Calculated properties

When orthorhombic ZrSc2Pt3Pd3In3 (No. 44) (+2% biaxial strain in the (100) plane) is calculated with HISS, the DOS within ~0.4 eV of EF is 0.382 states/eV per atom, the E_strain is 9.746 meV per atom and the average in-plane stress (tensile positive) is 4.312 GPa.
When trigonal dizirconium carbide (No. 164) is calculated with r²SCAN, the D_calc is 6.166 g/cm³, the mean nearest-neighbour distance is 2.303 Å, the unit-cell edge length a is 3.330 Å, the cell length c is 5.452 Å and the mean bond length between the Zr site and its 3 nearest neighbours is 2.303 Å.
When HfIrCu (Cmcm) (-1.5% biaxial strain in the (010) plane) is calculated with r²SCAN (remark: without LO-TO splitting), the highest Γ-point phonon frequency is 249 cm^-1.
When cubic Mn2FeGe (No. 216) is calculated with GGA-PBEsol (remark: doubtful), the bulk modulus is 225 GPa.